Computed values

an isolated pair of neutral Ti and Sn atoms, lowest electronic state found, spin-unrestricted by scalar-relativistic r²SCAN → expectation value of S² (1.2 Å apart) 2.15, expectation value of S² (1.3 Å apart) 2.14, expectation value of S² (1.4 Å apart) 2.08, expectation value of S² (1.5 Å apart) 2.06, expectation value of S² (1.6 Å apart) 2.07, expectation value of S² (1.8 Å apart) 2.14
transition state of the gas-phase reaction Hf(CH3O)(MeCp)2(CH3) + C6H5OH → Hf(OC6H5)(CH3O)(MeCp)(CH3) + MeCpH, singlet path; second reactant: a molecular model of a phenolic hydroxyl; surface modeled: an oxidised carbon mask, or a resist; MeCpH: 1-methylcyclopentadiene by ωB97X-D3(BJ) → magnitude of the imaginary frequency 1222 cm-1, total Hirshfeld charge on the first reactant's atoms -0.02 e
an extra Na atom in organosilicate glass (SiCOH) with one methyl group to three Si, charge 0, mean over cells' lowest sites by DD-PBE0 on r²SCAN geometries (remark: not checked against measurements; the glass is a bond-switching model) → solution energy (against a free Na atom) 0.11 eV
the gas-phase dissociative electron attachment e⁻ + InMe(OH) → InMe⁻ + OH by PBE0-D3(BJ)//ωB97X-D3(BJ) (remark: not checked against measurements) → thermochemical threshold energy at 0 K 2.20 eV
amorphous In-Ga oxide (In:Ga = 2:1), O atom (bonded to 2 In and 1 Ga; 3.85 Å from the defect) at interstitial H (charge -1; as a hydroxyl; nearest metals Ga at 2.3 Å, In at 2.6 Å, Ga at 2.7 Å, In at 3.0 Å and Ga at 3.5 Å) by LAK on r²SCAN geometries (remark: such values missed their lab check; a learned potential made the glass; it may ionize in a larger cell; metals trap two of the electrons, and in HSE06 such forms are almost never as stable as charge +1; includes a lasting rearrangement of the glass) → quadrupole coupling C_Q of ¹⁷O 5.01 MHz
Ta2O5 in non-crystalline form, reaction Ta-O + HF → Ta-F + H-O of one molecule with one Ta-O bond, in the product state for one representative 1.9 Å Ta–O bond, attacked Ta initially coordinated by 6 O, leaving O by 3 Ta at 125° and 140° to that bond by r²SCAN+rVV10 (remark: a learned potential made the glass; the molecule splits at another bond first; the attacked bond doesn't fully break) → distance from the attacked Ta to the leaving O 2.40 Å, distance from the attacked Ta to the molecule's F 1.99 Å, distance from the molecule's F to the transferred H 1.67 Å, distance from the leaving O to the transferred H 0.98 Å
gas-phase reaction Ti(NEt2)4 + H2 → TiH(NEt2)3 + HNEt2 by transition-state theory on PBE0-D3(BJ) (remark: not checked against measurements) → log10 of the rate per molecule in s⁻¹ under 100 Pa of the co-reactant (200 °C) -8.6, log10 of the rate per molecule in s⁻¹ under 100 Pa of the co-reactant (300 °C) -6.6, log10 of the rate per molecule in s⁻¹ under 100 Pa of the co-reactant (400 °C) -5.2
amorphous Al2O3 surface with an OH density of 7.2 nm⁻², bis(tert-butylimido)bis(dimethylamido)molybdenum adsorbed on a full inhibitor layer of aniline (bound by aniline + OH* → C6H6N* + H2O; 4.5 per nm²), less one molecule per cell,, simulation cell cross-section 1.11 nm² by ωB97M-V//r²SCAN+rVV10 (remark: not checked against measurements; crowded by its periodic images; one patch of a glass that a learned potential made; the slab has a lower form) → molecular adsorption energy (negative if bound) -0.97 eV
low-density amorphous InGaZnO4 (5.24 g/cm³), Ga atom (neighbours O at 1.86, 1.88 and 1.88 Å; H at 1.57 Å; nearest metal Zn at 2.94 Å; 1.57 Å from the defect) at an O vacancy holding one H (charge -1; as H on metal; the missing O was bonded to 2 Ga and 2 Zn; nearest metals Ga at 1.8 Å, Zn at 2.5 Å, Ga at 2.9 Å, In at 3.3 Å and Zn at 3.5 Å) by HSE06 on r²SCAN geometries (remark: such values missed their lab check; a learned potential made the glass; it may ionize in a larger cell; metals trap two of the electrons, and in HSE06 such forms are almost never as stable as charge +1; includes a lasting rearrangement of the glass; the sign means little, as η is near 1) → quadrupole coupling C_Q of ⁷¹Ga -19.1 MHz, field-gradient asymmetry η 0.92
CF2 on the fluorinated (111) surface of bixbyite Y2O3 carrying 3.1 bridging F atoms per nm², intact molecule, surface coverage 0.52 nm^-2 by ωB97M-V//r²SCAN+rVV10 (remark: not checked against measurements; at best metastable, as a reacted form is lower in r2SCAN+rVV10) → adsorption energy (negative if bound) -2.16 eV
CH3C(CH2)C(CH3)CH3/Ru(10-11) by rev-vdW-DF2 → shortest bond from adsorbate C to surface Ru 2.14 Å, longest C-C bond length within the adsorbate 1.52 Å
process Si(CH3)2(NH2)(NHSiH3) + H2O → Si(OH)(CH3)2(NH2) + SiH3(NH2) in the aqueous phase, solutes in molecular (undissociated) form, 1 M in pure water, implicit solvation only by ωB97M-V/C-PCM//B3LYP-D4 (remark: checked against only a few measurements) → Gibbs energy of reaction at 25 °C -45.1 kJ/mol
an O vacancy in amorphous In-Zn oxide (In:Zn = 1:2), 156-atom sample no. 7 by r2SCAN (remark: a learned potential made the glass; not checked against measurements) → mean energy over all O sites, relative to the most stable form found (charge +2, each only locally relaxed) 1.48 eV, standard deviation of the energy over all O sites (charge +2, each only locally relaxed) 0.65 eV
gas-phase dissociative ionization e⁻ + RhCp(PF3) → RhCp⁺ + PF3 + 2 e⁻ by r²SCAN-D4//ωB97X-D3(BJ) (remark: not checked against measurements; a ground state's spin is unsure) → thermochemical threshold energy at 0 K 8.65 eV
CH3CH2C/Pt(111) by rev-vdW-DF2 → net Bader charge on the adsorbate -0.02 e, work function change on adsorption (one adsorbate per 1.29 nm²) -0.52 eV, highest harmonic wavenumber of the adsorbate 3025 cm-1
tetratitanium heptoxide (P-1) by r²SCAN+rVV10//rev-vdW-DF2 (remark: not checked against measurements; open d shells are described poorly without a U) → harmonic free energy of formation at 200 °C (from solid Ti and O2 gas at 1 bar) -3.034 eV/atom, harmonic free energy of formation at 300 °C (from solid Ti and O2 gas at 1 bar) -2.975 eV/atom, harmonic free energy of formation at 400 °C (from solid Ti and O2 gas at 1 bar) -2.916 eV/atom